Calculated properties

DFT-PBEsol gives a film, in (110) orientation, of Ni₂AuSn (film thickness ~9 Å) a calculated band-gap energy of 0.00 eV.